DFT results

tetragonal PdCoTi2 [P4/mmm, tetragonal] by r2SCAN -> interband ε2 (3 eV) 17, interband ε2 (5 eV) 11
tetragonal GaCoIr2 [P4/mmm, tetragonal] by r2SCAN -> interband ε2 (3 eV) 20, interband ε2 (5 eV) 8.7
tetragonal Sn3AgTe4 [I4/mmm, tetragonal] by r²SCAN+rVV10 -> interband ε2 (3 eV) 16, interband ε2 (5 eV) 4.0
hexagonal SnAg3 [P-6m2, hexagonal] by r2SCAN -> interband ε2 (0.5 eV) 55, interband ε2 (0.75 eV) 18, interband ε2 (1 eV) 16, interband ε2 (1.25 eV) 27, interband ε2 (1.5 eV) 13, interband ε2 (2 eV) 8.0
monoclinic RhTi2Si2 [C2/m, monoclinic] by r2SCAN -> interband ε2 (0.5 eV) 54, interband ε2 (0.75 eV) 35, interband ε2 (1 eV) 34, interband ε2 (1.25 eV) 31, interband ε2 (1.5 eV) 27, interband ε2 (2 eV) 22
orthorhombic Ga8Pt3Ca3 [Immm, orthorhombic] by r2SCAN -> interband ε2 (3 eV) 14, interband ε2 (5 eV) 6.3
MgZnIn2 [P4/mmm] by r2SCAN -> interband ε2 (0.5 eV) 60, interband ε2 (0.75 eV) 51, interband ε2 (1 eV) 43, interband ε2 (1.25 eV) 57, interband ε2 (1.5 eV) 41, interband ε2 (2 eV) 15
Sr2SnBi4 [P-4m2] by r²SCAN+rVV10 -> interband ε2 (3 eV) 14, interband ε2 (5 eV) 5.9
Sc6Ge2SiSe3 [C2/m] by r2SCAN -> interband ε2 (3 eV) 10, interband ε2 (5 eV) 7.8
monoclinic Ga2InAg2 [C2/m, monoclinic] by r2SCAN -> interband ε2 (3 eV) 8.0, interband ε2 (5 eV) 3.0
Nb6FeGa2 [P-62m] by r2SCAN -> interband ε2 (0.5 eV) 68, interband ε2 (0.75 eV) 68, interband ε2 (1 eV) 41, interband ε2 (1.25 eV) 35, interband ε2 (1.5 eV) 35, interband ε2 (2 eV) 25
hexagonal Pd5Ir [P-6m2, hexagonal] by r2SCAN -> interband ε2 (3 eV) 13, interband ε2 (5 eV) 5.2